C12H14N4O6Zn in P-1 by PBEsol+D3 => electron effective mass 1.84 mₑ
C₅H₆N₂O₅ in P1̄, triclinic, +2.4% biaxial strain parallel to (001), zero out-of-plane strain by rVV10 (remark: doubtful) => electron effective mass 6.34 mₑ
Ag5Se2Cl in C2/m by vdW-DF-C09 => electron effective mass 0.22 mₑ
Au1 F6 I1 in Fm3̄m, cubic by vdW-DF3-opt2 => electron effective mass 0.55 mₑ